{"formula": "RbIBr2", "sg": "R-3m", "case": "+2.4% uniaxial strain along [0001]", "xc": "MS1", "energy relative to the unstrained cell [meV/atom]": 0.872, "uniaxial stress, positive in tension [GPa]": 0.201}
{"formula": "Y2FeO4", "sg": "I4/mmm, #139", "xc": "SevenNet-l3i5 (machine-learned potential)", "remark": "without LO-TO splitting", "highest zone-center phonon [cm⁻¹]": 701}
{"formula": "CBr2Se4", "sg": "Pna21, #33", "case": "+1.5% strain along the [010] axis, no transverse cell relaxation", "xc": "r2SCAN+rVV10", "calculated band gap [eV]": 1.79}
{"formula": "Lu6Zn4CdSi", "sg": "Cmmm, #65", "case": "cell parameters taken from Sc6Zn4CdSi", "xc": "GGA-PBEsol", "bulk modulus [GPa]": 119}
{"formula": "ordered Cd0.5Zn0.5Te", "sg": "P-4m2, #115", "case": "under uniaxial strain of +1% in the [110] direction", "xc": "HSE06+BSE", "median energy of the optical transitions [eV]": 3.969}
{"formula": "Zn5In2Se8", "sg": "I-4m2, #119", "xc": "GGA-PBEsol", "formation energy [eV per atom]": -0.61}
{"formula": "Nb5Mo4Co", "sg": "P4/mmm, #123", "xc": "SevenNet-l3i5 (machine-learned potential)", "lowest optical phonon at the zone centre (negative if imaginary) [cm⁻¹]": 40.70}
{"formula": "C10H8Br2F2Sb2Pt", "sg": "P-1, #2", "case": "+2% (100) biaxial strain", "xc": "HSE06+D3", "calculated band gap [eV]": 0.91}